First-principles data

When Al on Zr's site next to Ge on Zr's site in monoclinic ZrO2 (space group P21/c) (charge -3, atom: O with 1 Al at 1.90 Å, 1 Ge at 2.01 Å and 1 Zr at 2.09 Å, 1.9 Å from the defect) is calculated with HSE06 ΔSCF on r²SCAN geometries (remark: such values missed their lab check), the core-level O 1s binding-energy shift (relative to the same site in the perfect crystal) is -0.84 eV and the core-level O 1s binding-energy shift (relative to the mean over O's sites in the perfect crystal) is -1.09 eV. When the band of the antisymmetric C-H stretch of CH2 bonded to two C (one mode per cell) at the reacting site before the step O-Ru(EtCp)* + N2H4 → O-Ru(NHNH2)* + EtCpH (earlier: Ru(EtCp)(dmpd) binds at O-H and loses dmpd as Hdmpd; dmpd = 2,4-dimethylpentadienyl) on alpha-cristobalite SiO2 (101) surface carrying 4.9 × 10¹⁴ single silanols/cm² (cell covering 1.6 square nanometres) is calculated with rev-vdW-DF2, the mean length of the stretching bonds is 1.106 Å. When a free-standing 0.67 nm thick (100) film of NbP (space group I41md) (4 atomic layers, with 2.6 O atoms/nm² adsorbed in an ordered layer on the top face, 300 K, current along [001]) is calculated with PBEsol + non-self-consistent spin-orbit coupling on rescaled r²SCAN geometries (remark: not checked against measurements; functionals differ widely on its moments), the ballistic conductance per width (Fermi level shifted by -0.2 eV) is 1.13 G₀/nm, the ballistic conductance per width (Fermi level shifted by -0.1 eV) is 1.61 G₀/nm, the ballistic conductance per width (Fermi level shifted by +0.1 eV) is 2.00 G₀/nm and the ballistic conductance per width (Fermi level shifted by +0.2 eV) is 1.55 G₀/nm. When an F atom (bonded to Al of the surface; F-surface Al 1.64 Å) of the adsorbed product of the step WF5* → WF4* + F* (earlier: WF6 dissociates at its bond to F) on clean α-Al2O3(0001) slab (coverage 0.73 × 10¹⁴ cm⁻²) is calculated with r²SCAN ΔSCF on r²SCAN+rVV10 geometries (remark: its lab check passed, but had no case like this; the product may have lower forms), the core-level F 1s binding energy (from the vacuum level of the adsorbate-free surface, calibrated to one measured line) is 689.49 eV. We ran rev-vdW-DF2 on the band of the bend of OH bonded to Si (9 modes per cell) at the reacting site before the step O-H* + MoO2Cl2 → O-MoO2Cl* + HCl on 4H-SiC(0001), with one OH on each top Si atom (1.0 nm² cell) (remark: not checked against measurements; an idealized termination) and found that its infrared intensity (per cell, field normal to the surface) is 270 km/mol. When gaseous PCl2(hmds) (name: (bis(trimethylsilyl)amino)dichlorophosphine) is calculated with ωB97M-V//ωB97X-D3(BJ), the P 3p share of the extra electron's orbital in the relaxed anion is 74 %, the Cl 3p share of the extra electron's orbital in the relaxed anion is 14 %, the N 2p share of the extra electron's orbital in the relaxed anion is 6 % and the root-mean-square radius of the extra electron's orbital in the relaxed anion is 1.8 Å. We ran HSE06 on an N atom (bonded to 3 Ga at 1.86 to 2.02 Å and 1 Al at 1.91 Å; 3.2 Å from the defect's centre; 6.0 Å into the Al0.25Ga0.75N from the interface at the Ga face (0001) of GaN) at an N vacancy (charge +3; 6.1 Å into the Al0.25Ga0.75N from the interface at the Ga face (0001) of GaN) in a stack of coherently strained Al0.25Ga0.75N on GaN(0001) (remark: one small model of the interface; the alloy is an ordered stand-in) and found that its intrinsic-atomic-orbital (IAO) charge of N (ground state) is -0.89 e. When a Zn atom (bonded to 4 O; 3.87 Å from the defect) at an O vacancy holding two H (charge +2; as one H on metal and a hydroxyl; the missing O was bonded to 3 In and 1 Zn; nearest metals Zn at 1.9 Å, In at 2.1 Å, In at 2.2 Å, Ga at 3.7 Å and In at 3.8 Å) in amorphous phase of In-Ga-Zn-O with 2:1:2 cation stoichiometry is calculated with LAK on r²SCAN geometries (remark: such values missed their lab check; a learned potential made the glass; the sign means little, as η is near 1), the quadrupole coupling C_Q of ⁶⁷Zn is 21.3 MHz. When one impact of a neutral 25 eV Ar atom on clean m-HfO2(-111) (incident 30° off normal, on a line 1.97 Å from O 1.0 Å below the top and 0.48 Å from Hf 1.5 Å below the top, slab at 0 K, depth measured down from the highest host atom, negative above it) is calculated with r²SCAN molecular dynamics (remark: one trajectory, not a mean), the kinetic energy of the slab (at 134.3 fs) is 3.97 eV and the kinetic energy of the slab (at 218.3 fs) is 5.37 eV. When a Si atom (in C5H16NSi2; bonded to N and 2 C, and to Pt of the surface) of reacted SiMe3(NHSiMe3) (split into C5H16NSi2 (on Pt) and CH3 (on Pt)) on bare Pt(111) (coverage 0.94 per nm²) is calculated with r²SCAN on r²SCAN+rVV10 geometries (remark: other products may be lower), the Bader charge of Si (ground state) is 2.65 e, the Bader charge of Si (with the core hole, counting its charge) is 1.67 e and the adsorbate's gain of Bader electrons with the core hole (which overstates the charge transfer) is 1.18. We ran r2SCAN on an O vacancy near the interface of SiO2 on Si3N4 (model 2) (2.2 Å into the amorphous SiO2 from interface 1, at a site bonded to 2 Si) (remark: one site in one model; the same calculation in HSE06 missed its lab check) and found that its effective correlation energy U (charge +1) is -0.32 eV and its effective correlation energy U (charge 0) is 4.09 eV. We ran rev-vdW-DF2 on an ordered monolayer of the sulfonic acid C6H6O3S (R-SO3H → RSO3* + H*, R = phenyl, H* on a surface anion) on bare rutile SnO2(110) (3.11 molecules per nm², 2 per cell) (remark: sensitive to the slab's thickness) and found that its mean number of bonds to the surface is 1.5 per molecule and its mean bond length from the molecule's O to the surface's Sn is 2.16 Å.